Computed values

crystal & case & method & remark & atoms-in-molecules (AIM) charge on Cu in the ground state [e] & atoms-in-molecules (AIM) charge on Cu with the core vacancy present and its charge counted [e] & initial-state ΔBE(Cu 2p3/2) range across like atoms (max − min) [eV] \\
\hline
bare Cu(111) & surface Cu atom (bonded to 9 Cu, and to Cd of the adsorbate; level with the adsorbate-free surface's top heavy atom; one of 3 alike) beside reacted CdMe2 (split into CH3Cd (on Cu) and CH3 (on Cu)), coverage 1.14 per nm² & r²SCAN on r²SCAN+rVV10 geometries & other products may be lower & -0.07 & 0.42 & 0.16 \\